First-principles data

Calculations on a bismuth-on-tin substitution (site 4 of 6) in Sn2GeSi in Pm (substituted fraction x = 1/12) with PBEsol yield a substitution energy of 0.7 eV.